Simulation summary

At the HSE06 hybrid DFT level, the YAlSi (110) surface (I4$_1$md) (5.7 Å film) (remark: doubtful: it includes the strain energy of another functional's geometry) shows a surface energy of 1.19 J m-2.
According to BEEF-vdW, Ga$_2$AlSb$_3$ (Cc) has a calculated width of the largest electronic gap close to E$_F$ of 0.464 eV and a calculated E$_{LUMO}$ − E$_{HOMO}$ of 0.464 eV.
According to DFT (PBEsol), SrPtO$_3$ (Cmcm) has a B$_0$ of 160 GPa.
At the r2SCAN meta-GGA level, the MgPdGa (010) surface (Pnma) (4.2 Å film) shows a surface energy of 1.16 J m-2.